Simulation summary

Formula; Space group; Method; θD from elastic constants [K]
SrZnO2 (strontium zinc oxide); P3121, #152; BEEF-vdW; 318.8
Ti2TaSn; Cmcm, #63; PBEsol; 335.4
Ba2InAlO5; Imma, #74; PBEsol; 411.4
ordered GaP0.2As0.2Sb0.6; Imm2, #44; PET-OMAD-S (machine-learned potential); 269.7